1. LiGeSe2 in P21/c, (100)-oriented surface, against: water: band alignment in G0W0 (on r2SCAN's bands) (remark: about 1.4 eV more on a face of like energy) E_vac − E_VBM at the G0W0 level 6.22 eV, G0W0 electron affinity 3.49 eV, G0W0 driving force for oxygen evolution at pH 7 0.97 eV
2. Cu2Al in I4/mmm, (110) surface, slab: large: r2SCAN adsorption energy E_ads of Cl at the r2SCAN level -1.02 eV
3. SrCaSn6 in R-3m: r2SCAN cell volume per atom 28.8 Å3/atom
4. CsSc3Te4 in R-3m: r2SCAN ΔE_f -1.41 eV/atom
5. Nb3Te4Se2 in C2/m: rev-vdW-DF2 ⟨γ⟩_Wulff 0.44 J/m², area fraction of the dominant facet family in the Wulff shape 50 %, equilibrium crystal shape (ECS) flatness 2.34, elongation of the equilibrium crystal shape 1.19, sphericity Ψ of the equilibrium particle shape 0.79, energy of formation for a particle 5 nanometres in size -0.503 eV/atom
6. Li4Ag5CuCd4In8Ga2S24 in P-4: r2SCAN ρ 4.30 g/cm3, ΔE vs. competing phases 26 meV atom⁻¹, cohesive energy of the solid 3.39 eV/atom
7. brannerite-type CoV2O6, (201)-oriented surface: r2SCAN+U+rVV10 ionization energy 8.00 eV
8. RbBaInP2 in C2/m: r2SCAN+rVV10 magnetic moment per atom 0.00 μB/atom